DFT results

- Cu2SbF8 in C2/m, no. 12: r²SCAN+U on-site magnetic moment m_Cu 0.42 μB
- KNaCuF6 in P312, no. 149: r2SCAN on-site magnetic moment m_Cu 0.53 μB
- TiAgAl in Imma, no. 74: r2SCAN on-site magnetic moment m_Ti 1.12 μB, on-site magnetic moment m_Ag 0.04 μB
- Ti2MnGe2 in P4/mbm, no. 127: r2SCAN on-site magnetic moment m_Ti -0.46 μB, on-site magnetic moment m_Mn 3.42 μB
- K4PuO5 in P-1, no. 2: r2SCAN on-site magnetic moment m_Pu 2.03 μB
- Bi2Cu2PuO4S2 in I4/mmm, no. 139: r2SCAN on-site magnetic moment m_Cu -0.05 μB, on-site magnetic moment m_Pu 3.83 μB, on-site magnetic moment m_S -0.03 μB
- SrRuO4Cl in P-1, no. 2: r2SCAN on-site magnetic moment m_Ru 0.38 μB
- Ca6GaSb2 in P-62m, no. 189: r²SCAN+rVV10 on-site magnetic moment m_Ga -0.06 μB